DFT results

[PBE0] O6Sr2TiZr (space group C2/m, no. 12), biaxially strained by +0.8% in the (001) plane: theoretical minimum direct energy gap = 4.934 eV
[HSE06] AlB2GaP4 (space group Pm, no. 6), biaxially strained by -1.6% in the (100) plane: theoretical minimum direct energy gap = 1.072 eV, strain energy = 7.381 meV atom⁻¹, half-trace of the in-plane stress tensor (compression negative) = -4.772 GPa